Calculated properties

crystal  symmetry  observed  theory  polycrystalline longitudinal sound velocity [km/s]  transverse wave speed c$_T$ in a polycrystalline solid [km/s]  Debye temperature Θ$_D$ from the average sound velocity [K]
fcc In  -  In (I4/mmm): longitudinal speed of sound = 2.5 km/s, transverse speed of sound = 0.74 km/s (293 K); In (phase not stated): Debye temperature = 108 K (low temperature limit)  MACE-MPA-0 (machine-learned potential)  2.186  0.683  77.05
Sc$_3$AlSi  Pm-3m  -  PBE  6.716  3.972  450.6
Co  Fm-3m  Debye temperature = 410 K (cubic); Co (P63/mmc): transverse speed of sound = 3000 m/s; Co (hcp, P63/mmc): longitudinal speed of sound = 5798 m/s, or 5.798 km/s (polycrystal)  CHGNet 0.3.0 (machine-learned potential)  4.474  2.244  339.4
cubic SrZrO3  Pm-3m  -  MACE-MPA-0 (machine-learned potential)  7.328  4.151  560.0